DFT results

Crystal & Case & Theory & Transition-state interatomic distance of the B–H bond broken in the reaction [Å] & Lower bound on ν$_{imag}$ at the transition state [1/cm] \\
\hline
bare Co(0001) facet & reaction BH3 → BH2* + H* (dissociative adsorption), surface cell area 0.84 nm² & r²SCAN+rVV10 & 1.71 & 646 \\